Simulation summary

Ba3Fe2O9Pt in P6_3mc, #186 by r²SCAN+U → average Bader charge of Ba 1.61 e, average Bader charge of Fe 1.92 e, average Bader charge of Pt 1.62 e, average Bader charge of O -1.14 e
La2PtSn4 in Amm2 by DFT-r2SCAN → minimum Pt–Sn interatomic distance 2.61 Å, dNN(Sn–Sn) 2.89 Å, minimum La–Sn interatomic distance 3.34 Å
Al6GaHf2 in C2/m, #12 by DFT-r2SCAN → ⟨V_Bader⟩(Hf) 16.6 Å3, ⟨V_Bader⟩(Ga) 19.4 Å3, ⟨V_Bader⟩(Al) 17.0 Å3
Ir3Zn5 in Cmmm, #65 by DFT-r2SCAN → 5d-projected local density of states at the Fermi level per eV per iridium atom 0.59, 3d-projected local density of states at the Fermi level per eV per zinc atom 0.014